Simulation summary

* lithium copper aluminum oxide LiCuAl2O4 (space group No. 166), periodic 1/1 multilayer: PBEsol+DMFT largest lasting moment of a d shell in the paramagnet 0.000 μB, largest instantaneous moment of a d shell 0.363 μB